Simulation summary

single copper adatom on Cu(110) under a 1.5% biaxial compressive strain | transition-state theory on r2SCAN+rVV10 (remark: not checked against measurements; the prefactor is assumed, and may be tenfold off) | rate per path of exchange with a surface atom (25 °C) 6.5e+06 s⁻¹ | rate per path of exchange with a surface atom (100 °C) 8.7e+07 s⁻¹ | rate per path of exchange with a surface atom (250 °C) 1.7e+09 s⁻¹ | rate per path of exchange with a surface atom (400 °C) 8.5e+09 s⁻¹